Mo$_2$Re (space group Fmmm) / vdW-DF-cx (remark: without LO-TO splitting) / ω$_{max}$(Γ) 244 cm-1
Pt$_2$Ni$_3$Cu, (001) film, about 12 Å thick ({101} on the underlying tetragonal axes), with Ir for the outermost Ni / DFT-LDA / density of states within about 0.2 eV of the Fermi energy 1.469 states/eV per atom / spin polarization near the Fermi level -15.62 % / largest single-site spin moment (m$_{max}$) 0.436 μ_B
AlB2N2P (space group Imm2), (100) surface, 3.8 Å film / r2SCAN meta-GGA / density of states within about 0.2 eV of the Fermi energy 0.359 states/eV per atom
YCoO$_3$(11-20) surface (space group R-3c), 10.6 Å film / MACE-MPA-0+D3(BJ) (machine-learned potential) / γ$_{surf}$ 1.22 J m⁻²